Computed values

crystal	system	method	remark	specific resistance added to the clean boundary's [fΩ m²]	specific resistance [fΩ m²]	mean electron reflection probability [%]	Landauer conductance per area [×10¹⁵ S/m²]
Al at the Σ7 (321)[-111] symmetric tilt grain boundary in fcc Rh	substituting for Rh, 3.7 solute atoms per nm²	LAK + Landauer transport	the same calculation in r2SCAN missed its lab check on pure metals' clean boundaries; the solute changed the boundary's structure; may not be converged	-0.005	0.489	53.2	1.088
Al at the Σ9 (114)[1-10] symmetric tilt grain boundary in fcc Cu	substituting for Cu, 0.92 solute atoms per nm²	r²SCAN + Landauer transport	this method missed its lab check on pure metals' clean boundaries; a lower structure may exist; may not be converged	0.013	0.130	12.9	0.9866
H at the (11-23)[1-100] symmetric tilt grain boundary in hcp Ru	interstitial, 3.63 solute atoms per nm²	PBEsol + Landauer transport	the same calculation in r2SCAN missed its lab check on pure metals' clean boundaries; the solute changed the boundary's structure; may not be converged	-0.050	0.597	50.8	0.8510
N at the Σ7 (321) symmetric tilt boundary with a [1̄11] tilt axis in bcc molybdenum	interstitial, 1.08 solute atoms/nm²	PBEsol + Landauer transport	the same calculation in r2SCAN missed its lab check on pure metals' clean boundaries; may not be converged	0.018	0.756	48.2	0.6380
CsCl-type RuAl Σ3 (111)[11̄0] symmetric tilt boundary with Mn replacing Al	3.24 at/nm² of solute	LDA + Landauer transport	the same calculation in r2SCAN missed its lab check on pure metals' clean boundaries; the solute hardly binds there; the solute's site lies off the boundary plane; what a magnetic solute adds depends strongly on the functional; may not be converged	0.13	1.62	69.1	0.4273
NiAl (CsCl-type) Σ9[11̄0](221) STGB with Cu on Al sites	4.06 at/nm² of solute	PBEsol + Landauer transport	the same calculation in r2SCAN missed its lab check on pure metals' clean boundaries; a lower structure may exist; may not be converged	0.020	1.08	53.4	0.4960
titanium at a Σ5 coincidence-site-lattice symmetric tilt boundary in fcc Ir, (310) plane and [001] tilt axis	substitutional at Ir site, 1.07 solute atoms/nm²	PBEsol+SOC + Landauer transport	the same calculation in r2SCAN missed its lab check on pure metals' clean boundaries; may not be converged	0.047	0.872	63.0	0.7223
C substituting for Si at the Σ3 (112)[1-10] symmetric tilt grain boundary in fluorite CoSi2	2.89 at/nm² of solute	LAK + Landauer transport	the same calculation in r2SCAN missed its lab check on pure metals' clean boundaries; the solute changed the boundary's structure; may not be converged	1.05	2.86	69.8	0.2440
MnP-type NiSi (101) twin boundary with Ni in place of Si	1.98 at/nm² of solute	PBEsol + Landauer transport	the same calculation in r2SCAN missed its lab check on pure metals' clean boundaries; a lower structure may exist; may not be converged	1.04	2.65	62.6	0.2362
S_Al substitution at the (112)[11̄0] STGB in θ-CuAl₂	1.21 at/nm² of solute	r²SCAN + Landauer transport	this method missed its lab check on pure metals' clean boundaries; may include another fault beside the boundary; a lower structure may exist; may not be converged	0.172	0.760	43.1	0.5664
L12 Al₃Sc Σ5 (210)[001] STGB containing Cl substituted for Al	2.68 at/nm² of solute	r²SCAN + Landauer transport	this method missed its lab check on pure metals' clean boundaries; the solute changed the boundary's structure	0.57	2.11	54.8	0.2599